Simulation summary

With r²SCAN+rVV10, we obtain for cubic BiRb₃ a net magnetic moment μ of 0.0 μB/atom.
Calculations on Ag2Mg2TeO6 [C2/m] with r²SCAN+rVV10 yield a net magnetic moment μ of 0.0 μB/atom.
With r2SCAN, we obtain for Cr₂InKO₈ [#12] a net magnetic moment μ of 0.0 μB/atom.
Calculations on barium iodate [#15] with r2SCAN yield a net magnetic moment μ of 0.0 μB/atom.
With HSE06, we obtain for Cs2PdBi2 [Cmcm] a net magnetic moment μ of 0.0 μB/atom.
With r2SCAN, we obtain for HfZn₄Zr₅ [#123] a net magnetic moment μ of 0.0 μB/atom.
Calculations on potassium metaplumbate [#36] with r2SCAN yield a net magnetic moment μ of 0.0 μB/atom.
With r2SCAN, we obtain for AsN₃Zn₂ [#36] a net magnetic moment μ of 0.0 μB/atom.
Calculations on CrF₅Zn [#15] with r²SCAN+U (remark: the magnetic order is undecided) yield a net magnetic moment μ of 0.4 μB/atom.
With r2SCAN, we obtain for DyGaNi₂ [#62] (remark: 4f moments left out) a net magnetic moment μ of 0.0 μB/atom.
With r2SCAN, we obtain for HfN₄Ti₂ [#63] a net magnetic moment μ of 0.0 μB/atom.
With r2SCAN, we obtain for Co₃W [#187] a net magnetic moment μ of 0.0 μB/atom.
With r²SCAN+rVV10, we obtain for GaO₆SbSr₂ [#148] a net magnetic moment μ of 0.0 μB/atom.
Calculations on NiPdSi₂ [#26] with r2SCAN yield a net magnetic moment μ of 0.0 μB/atom.
With r2SCAN, we obtain for Sr2Ta15O32 [R-3] a net magnetic moment μ of 0.0 μB/atom.
Calculations on AuF₅Zn₂ [#15] with r²SCAN0 yield a net magnetic moment μ of 0.0 μB/atom.
Calculations on Mo₁₃W₃ [#38] with r2SCAN yield a net magnetic moment μ of 0.0 μB/atom.
With r²SCAN+rVV10, we obtain for bismuth selenide chloride [#62] a net magnetic moment μ of 0.0 μB/atom.
With r²SCAN+rVV10, we obtain for CsHgS₃Tm [#63] (remark: 4f moments left out) a net magnetic moment μ of 0.0 μB/atom.
Calculations on Sr3CuNb2O9 [C2/m] with r2SCAN yield a net magnetic moment μ of 0.0 μB/atom.
Calculations on As₂KRh₂ [#139] with r²SCAN+rVV10 yield a net magnetic moment μ of 0.0 μB/atom.
Calculations on Al₃LiSc₄ [#229] with r2SCAN yield a net magnetic moment μ of 0.0 μB/atom.
With HSEsol, we obtain for AgNb₄P₂RbS₂₀ [#1] a net magnetic moment μ of 0.0 μB/atom.
Calculations on MgTi3N4 [Pm-3m] with r2SCAN yield a net magnetic moment μ of 0.0 μB/atom.
With r2SCAN, we obtain for Rh₇Ru₃ [#187] a net magnetic moment μ of 0.0 μB/atom.
With r2SCAN, we obtain for Li₆Mg [#148] a net magnetic moment μ of 0.0 μB/atom.
Calculations on Fe₂NaSi₂ [#139] with r2SCAN yield a net magnetic moment μ of 0.7 μB/atom.
Calculations on Er₃Nd₂Te₆ [#12] with r²SCAN+rVV10 (remark: 4f moments left out) yield a net magnetic moment μ of 0.0 μB/atom.
With r2SCAN, we obtain for AuSr₄Zn₃ [#123] a net magnetic moment μ of 0.0 μB/atom.
Calculations on Be₂Ta [#227] with r²SCAN-L yield a net magnetic moment μ of 0.0 μB/atom.
Calculations on NbPdSi [#62] with r2SCAN yield a net magnetic moment μ of 0.0 μB/atom.
With r2SCAN, we obtain for Ge₆Ho₄Ir₇ [#229] (remark: 4f moments left out) a net magnetic moment μ of 0.0 μB/atom.